Within DFT (LDA), SbGa3Se4Te2 (Cm) is found to have an average electron effective mass of 0.43 mₑ.
ordered NaSe0.75S0.25 (P3m1) was studied in DFT-PBEsol, where its average electron effective mass equals 0.28 mₑ.
ordered FrNaTe0.75Se0.25 (I4mm) was studied in DFT-PBEsol, where its average electron effective mass equals 0.18 mₑ.
Within DFT-r2SCAN, KLiMgS2 (I-4m2) is found to have an average electron effective mass of 0.32 mₑ.
Within SCAN, MgCu2GeTe3Se (Cm) (remark: doubtful: the gap is so narrow that the bands may be inverted) is found to have an average electron effective mass of 0.06 mₑ.
Ga3Al4As7 (I-4m2) was studied in DFT (LDA), where its average electron effective mass equals 0.07 mₑ.
ordered AlP0.5As0.375Sb0.125 (P3m1) was studied in DFT-HSE06, where its average electron effective mass equals 0.38 mₑ.
Within WC, KAgNaIrH6 (F-43m) is found to have an average electron effective mass of 0.52 mₑ.
Ag2GeS2Te (Imm2) was studied in DFT-r2SCAN, where its average electron effective mass equals 0.10 mₑ.
Within r2SCAN+D3(BJ)-ATM, BaSrBiTaO6 (R3) is found to have an average electron effective mass of 0.63 mₑ.
Within DFT-PBEsol, ordered PbHf0.5Ti0.5O3 (Cm) is found to have an average electron effective mass of 0.38 mₑ.
TlPN2 (Fd-3m) was studied in DFT-HSE06, where its average electron effective mass equals 0.24 mₑ.
Within WC, LiTl2AlF6 (Fm-3m) is found to have an average electron effective mass of 0.44 mₑ.
Mg2ZrO4 (C2/m) was studied in DFT-r2SCAN, where its average electron effective mass equals 0.85 mₑ.
LiSrAs (P4/nmm) was studied in DFT (LDA) (remark: doubtful), where its average electron effective mass equals 0.17 mₑ.
Within DFT-PBEsol, Ga5AlN6 (C222) is found to have an average electron effective mass of 0.19 mₑ.